At the r2SCAN level, NiPd3 (P63/mmc) shows a modulus of rigidity (G) of 42 GPa and an E-modulus of 117 GPa.
At the r2SCAN level, monoclinic Al$_2$O$_5$Si (C2) shows a modulus of rigidity (G) of 40 GPa and an E-modulus of 101 GPa. Measurements on Al2O5Si (sillimanite, Pnma) find a shear modulus of 92.9 GPa and a Young's modulus of 235.9 GPa.
At the r2SCAN level, hexagonal NiAlSi (nickel aluminum silicide) (P$\bar{6}$2m) shows a modulus of rigidity (G) of 45 GPa and an E-modulus of 123 GPa.
According to r2SCAN+rVV10, monoclinic CsBi$_2$VO$_6$ (cesium bismuth vanadium oxide) (P2$_1$/m) has a modulus of rigidity (G) of 12 GPa and an E-modulus of 32 GPa.
At the r2SCAN level, orthorhombic LuZrMnB$_6$ (lutetium zirconium manganese boride) (Pmma) shows a modulus of rigidity (G) of 220 GPa and an E-modulus of 500 GPa.
According to r2SCAN, orthorhombic MoMn$_2$Co$_3$B$_3$ (molybdenum manganese cobalt boride) (Pmma) has a modulus of rigidity (G) of 154 GPa and an E-modulus of 381 GPa.
According to r2SCAN+U+rVV10, monoclinic NiH$_6$C$_4$O$_6$ (P2$_1$/c) has a modulus of rigidity (G) of 17 GPa and an E-modulus of 37 GPa.
At the r2SCAN level, orthorhombic intermetallic YMg$_2$Pt (Cmcm) shows a modulus of rigidity (G) of 32 GPa and an E-modulus of 84 GPa.
According to r2SCAN, tetragonal Ba$_2$VP$_4$ (barium vanadium phosphide) (I$\bar{4}$2d) has a modulus of rigidity (G) of 16 GPa and an E-modulus of 42 GPa.
According to r2SCAN, cubic Fe$_4$Ge$_7$Ru$_{12}$Ta$_2$V$_6$Zn (F$\bar{4}$3m) has a modulus of rigidity (G) of 79 GPa and an E-modulus of 212 GPa.
According to r2SCAN, cubic TiMo$_4$S$_8$ (titanium molybdenum sulfide) (F$\bar{4}$3m) has a modulus of rigidity (G) of 44 GPa and an E-modulus of 113 GPa.
According to r2SCAN, cubic Fe$_3$InN (iron indium nitride) (Pm$\bar{3}$m) has a modulus of rigidity (G) of 78 GPa and an E-modulus of 201 GPa.